## ZnSiO3 (C2/m), (100) surface, 5.9 Å film
PBEsol+D3(BJ) results
electron affinity χ: 4.31 eV

## GeSe2, Se_Ge⁰ center in a sheet, 36-atom supercell
HSE06 results
electron affinity χ: 4.22 eV

## InAl4P3As2(100) surface (Imm2, no. 44), film 8.0 angstroms in thickness
LDA results
electron affinity χ: 4.39 eV

## InAlSe2, 2D sheet
HSE06 results
remark: doubtful
electron affinity χ: 4.13 eV

## 6H-ZnS(10-10) surface, film 7.7 angstroms in thickness
r2SCAN results
electron affinity χ: 3.89 eV
expt.: ZnS (cubic, F-43m): electron affinity = 3.9 eV (298 K)

## W2MoS3Se3 (Cm), sheet, 1 layer
PBE+D3(BJ) results
remark: doubtful
electron affinity χ: 3.57 eV

## rock-salt ScN(001) surface (Fm-3m, no. 225), film 9.0 angstroms in thickness
PBE results
electron affinity χ: 3.44 eV

## Sn3Ge3SeS2Te3(010) surface (Cm, no. 8), film 18.6 angstroms in thickness
revPBE results
electron affinity χ: 3.76 eV

## LiP5 (Pna21), (100) surface, 10.5 Å film
HSE06@PBE results
electron affinity χ: 3.57 eV

## WSSe (P-3m1), sheet, 4 layers
LDA results
electron affinity χ: 3.87 eV

## Sr2Ca2SiGe (Pmn21), (100) surface, 9.8 Å film
LDA results
electron affinity χ: 2.87 eV

## GeSi2N4 (P21/m), (010) surface, 7.4 Å film
PBE0@PBE results
electron affinity χ: 3.99 eV

## Ga2SbBi (I-42d), (110) surface, 8.9 Å film
HSE06 results
electron affinity χ: 3.76 eV

## ZnSnPAs(010) surface (Cc, no. 9), film 12.3 angstroms in thickness
HSE03 results
electron affinity χ: 4.31 eV

## Cd2PCl(11-20) surface (R3m, no. 160), film 8.6 angstroms in thickness
r2SCAN results
electron affinity χ: 4.19 eV

## 4H-SiC(10-10) surface, film thickness: 8.0 Å, termination: H
PBE+D3 results
electron affinity χ: 2.29 eV